DFT results

When Zr substituting for Ag (site 1 of 2) in Ag3PS4 (Pmn21) (1 out of 12) is calculated with r2SCAN+rVV10 (remark: doubtful: it includes the strain energy of another functional's geometry), the energy of substitution is -1.09 eV. We ran BLYP on Cr4Ga (I4/m) (remark: doubtful: the average over energy may be far from the value at the Fermi level itself, and can even change the other way) and found that its density of states within about 0.4 eV of the Fermi energy is 0.734 states/eV per atom. When Ag3Au8In2 (Cmmm) is calculated with OFR2, the computed VBM–CBM gap is 0.00 eV. When a (100) slab of Cu3O5Sr2 (Cmmm) (7.8 Å thick film) is calculated with BLYP (remark: doubtful: it includes the strain energy of another functional's geometry), the surface energy is 0.68 J m-2. We ran r²SCAN on the (100) surface of KAgInCl6 (C2) (10.4 Å film) and found that its density of states within about 0.2 eV of the Fermi energy is 0.564 states/eV per atom. We ran PBEsol on a (010) slab of cobaltite (AsCoS) (11.0 Å thick film) and found that its ionisation energy is 4.80 eV. We ran HSEsol on ordered Mg0.5Hg0.25Zn0.25Se (I-42m) and found that its volume is 25.5 Å^3/atom. We ran PBEsol on the (11-20) surface of InGa4As3Sb2 (R3m) (8.4 Å film) and found that its electron affinity (EA) is 4.00 eV. When a neutral Br interstitial in CsYCdBr6 (P312) (27-atom cell) is calculated with LDA, the net spin magnetization integrated over the cell is 1 μ_B and the highest spin magnetic moment among all atomic sites is 0.330 μ_B. When the (11-20) surface of Y3AsS2 (P-3m1) (7.9 Å film) is calculated with r²SCAN, the mean distance to the closest neighbouring atom is 2.732 Å, the distance between the top and bottom atomic planes of the slab is 6.421 Å and the shortest interatomic distance is 2.657 Å. We ran PBEsol on the (100) surface of CaMgSb (I4/mmm) (6.6 Å film) and found that its surface energy is 0.89 J m-2. When C5W3Zr3 (Cm) is calculated with rev-vdW-DF2 (remark: doubtful: it includes the strain energy of another functional's geometry), the ΔHf is -0.52 eV/atom. When Ga3RhSc4 (P4/mmm) is calculated with r2SCAN+SOC, the density of states within about 0.2 eV of the Fermi energy is 0.471 states/eV per atom. We ran PBEsol on Co2CuVZr2 (C2/m) and found that its volume is 14.2 Å^3/atom. We ran PBEsol on a (100) slab of Au3Cu2Pd3 (Immm) (3.9 Å thick film) and found that its surface energy is 1.73 J m-2. We ran BEEF-vdW on the (101) surface of ScTi2Ga4 (I4/mmm) (12.5 Å film) (remark: doubtful: it includes the strain energy of another functional's geometry) and found that its surface energy is 1.41 J m-2.